DFT results

formula	case	theory	remark	length of the shortest germanium–germanium bond [Å]	d$_{max}$(Ge–Ge) [Å]	bond length between surface Ge and adsorbate Hf [Å]
adsorbate-free Ge(100) with buckled Ge-Ge dimers in a p(2×2) arrangement	surface Ge atom (bonded to 4 Ge, and to Hf of the adsorbate; 1.7 Å below the adsorbate-free surface's top heavy atom) beside the adsorbed product of the step Hf(NMe2)4 → Hf(NMe2)3* + NMe2*, adsorbate coverage of 0.78 per nm²	r2SCAN+rVV10	the product may have lower forms	2.45	2.53	3.20